Computed values

Within r²SCAN, WPd6Ga intermetallic in P4/mmm is found to have a 450 nm reflectance of 64 %, a 550 nm reflectance of 67 %, a 633 nm reflectance of 60 % and a 650 nm reflectance of 60 %.
Within r²SCAN, Ti3CTe in Cmcm is found to have a 450 nm reflectance of 43 %, a 550 nm reflectance of 46 %, a 633 nm reflectance of 51 % and a 650 nm reflectance of 52 %.
titanium nickel carbide (Ti6NiC4) in Cmcm was studied in r²SCAN, where its 450 nm reflectance equals 48 %, its 550 nm reflectance equals 46 %, its 633 nm reflectance equals 45 % and its 650 nm reflectance equals 45 %.
Ba2Ag2Au15 in R-3m was studied in r²SCAN, where its 450 nm reflectance equals 44 %, its 550 nm reflectance equals 64 %, its 633 nm reflectance equals 73 % and its 650 nm reflectance equals 73 %.
Within r²SCAN, ScTiIr intermetallic in Pnma is found to have a 450 nm reflectance of 46 %, a 550 nm reflectance of 41 %, a 633 nm reflectance of 49 % and a 650 nm reflectance of 50 %.
Within r²SCAN, Sc2NiPd intermetallic in P4/mmm is found to have a 450 nm reflectance of 31 %, a 550 nm reflectance of 38 %, a 633 nm reflectance of 46 % and a 650 nm reflectance of 48 %.
WFeRhIr intermetallic in I-4m2 was studied in r²SCAN, where its 450 nm reflectance equals 58 %, its 550 nm reflectance equals 60 %, its 633 nm reflectance equals 58 % and its 650 nm reflectance equals 58 %.
Pt3Cd2Ga intermetallic in R-3m was studied in r²SCAN, where its 450 nm reflectance equals 52 %, its 550 nm reflectance equals 59 %, its 633 nm reflectance equals 59 % and its 650 nm reflectance equals 59 %.
Within r²SCAN, ZrTi3Sb2P2 in P3m1 is found to have a 450 nm reflectance of 48 %, a 550 nm reflectance of 45 %, a 633 nm reflectance of 47 % and a 650 nm reflectance of 48 %.
Eu5V3O7S6 in Pmmn was studied in r²SCAN, where its 450 nm reflectance equals 30 %, its 550 nm reflectance equals 26 %, its 633 nm reflectance equals 25 % and its 650 nm reflectance equals 26 %.
Within r²SCAN, Ca2Mg3Rh intermetallic in R-3m is found to have a 450 nm reflectance of 63 %, a 550 nm reflectance of 61 %, a 633 nm reflectance of 57 % and a 650 nm reflectance of 58 %.
lanthanum yttrium silver arsenide (LaYAg2As4) in P4mm was studied in r²SCAN, where its 450 nm reflectance equals 40 %, its 550 nm reflectance equals 42 %, its 633 nm reflectance equals 43 % and its 650 nm reflectance equals 43 %.
LaNi2Ga2 intermetallic in I4/mmm was studied in r²SCAN, where its 450 nm reflectance equals 49 %, its 550 nm reflectance equals 54 %, its 633 nm reflectance equals 62 % and its 650 nm reflectance equals 62 %.
Within r²SCAN, Ta5Mo4Cr intermetallic in P4/mmm is found to have a 450 nm reflectance of 51 %, a 550 nm reflectance of 49 %, a 633 nm reflectance of 53 % and a 650 nm reflectance of 54 %.
BaAg5Al7 intermetallic in Imm2 was studied in r²SCAN, where its 450 nm reflectance equals 66 %, its 550 nm reflectance equals 66 %, its 633 nm reflectance equals 65 % and its 650 nm reflectance equals 65 %.
Sr3InAlSi2 in Imm2 was studied in r²SCAN, where its 450 nm reflectance equals 44 %, its 550 nm reflectance equals 44 %, its 633 nm reflectance equals 39 % and its 650 nm reflectance equals 39 %.
HfZrAu2Ga2 intermetallic in P-6m2 was studied in r²SCAN, where its 450 nm reflectance equals 47 %, its 550 nm reflectance equals 54 %, its 633 nm reflectance equals 53 % and its 650 nm reflectance equals 52 %.
ZrTi4Zn intermetallic in P4/mmm was studied in r²SCAN, where its 450 nm reflectance equals 50 %, its 550 nm reflectance equals 56 %, its 633 nm reflectance equals 60 % and its 650 nm reflectance equals 61 %.
Within r²SCAN, beryllium boride (Be4B) in P4/nmm is found to have a 450 nm reflectance of 36 %, a 550 nm reflectance of 37 %, a 633 nm reflectance of 53 % and a 650 nm reflectance of 55 %.
Within r²SCAN, lanthanum palladium silicide (La3Pd4Si2) in C2/m is found to have a 450 nm reflectance of 44 %, a 550 nm reflectance of 47 %, a 633 nm reflectance of 57 % and a 650 nm reflectance of 58 %.
Ba2PdZn6 intermetallic in P-3m1 was studied in r²SCAN, where its 450 nm reflectance equals 58 %, its 550 nm reflectance equals 63 %, its 633 nm reflectance equals 67 % and its 650 nm reflectance equals 67 %.
Within r²SCAN, tantalum zinc germanide (Ta4ZnGe) in P4/mcc is found to have a 450 nm reflectance of 51 %, a 550 nm reflectance of 54 %, a 633 nm reflectance of 53 % and a 650 nm reflectance of 53 %.
PtGe in C2/m was studied in r²SCAN, where its 450 nm reflectance equals 53 %, its 550 nm reflectance equals 52 %, its 633 nm reflectance equals 50 % and its 650 nm reflectance equals 50 %.
Within r²SCAN, Zr12AlSn3 intermetallic in P4/mmm is found to have a 450 nm reflectance of 55 %, a 550 nm reflectance of 52 %, a 633 nm reflectance of 53 % and a 650 nm reflectance of 55 %.
Pt9AuGa2 intermetallic in P4/mmm was studied in r²SCAN, where its 450 nm reflectance equals 59 %, its 550 nm reflectance equals 67 %, its 633 nm reflectance equals 64 % and its 650 nm reflectance equals 63 %.
tantalum nickel selenide (TaNiSe3) in P21/m was studied in r²SCAN+rVV10, where its 450 nm reflectance equals 33 %, its 550 nm reflectance equals 37 %, its 633 nm reflectance equals 41 % and its 650 nm reflectance equals 41 %.
Within r²SCAN, Ag15ZnIn4 intermetallic in P4/mmm is found to have a 450 nm reflectance of 70 %, a 550 nm reflectance of 84 %, a 633 nm reflectance of 86 % and a 650 nm reflectance of 87 %.
Mg5Al2 intermetallic in Ibam was studied in r²SCAN, where its 450 nm reflectance equals 83 %, its 550 nm reflectance equals 82 %, its 633 nm reflectance equals 80 % and its 650 nm reflectance equals 80 %.
Within r²SCAN, PdCu2Zn4 intermetallic in I4/mmm is found to have a 450 nm reflectance of 56 %, a 550 nm reflectance of 83 %, a 633 nm reflectance of 88 % and a 650 nm reflectance of 88 %.
Within r²SCAN, Y4GeN3 in P63/mmc is found to have a 450 nm reflectance of 28 %, a 550 nm reflectance of 37 %, a 633 nm reflectance of 44 % and a 650 nm reflectance of 46 %.
BaMg2PdGa intermetallic in P4/mmm was studied in r²SCAN, where its 450 nm reflectance equals 56 %, its 550 nm reflectance equals 53 %, its 633 nm reflectance equals 47 % and its 650 nm reflectance equals 46 %.
Within r²SCAN, titanium copper germanide (Ti2CuGe2) in C2/m is found to have a 450 nm reflectance of 46 %, a 550 nm reflectance of 48 %, a 633 nm reflectance of 49 % and a 650 nm reflectance of 50 %.